Calculated properties

According to r²SCAN, Sc at the Σ11 STGB (boundary plane (113), tilt axis [1-10]) in fcc Ir (Ir-site substitution, solute areal density 1.17 nm⁻²) has a min. Sc-Ir interatomic distance, d_min of 2.75 angstrom, a q_Bader(Sc solute) of 1.63 e and a grain boundary expansion relative to the clean boundary, measured along the boundary normal of 0.02 angstrom.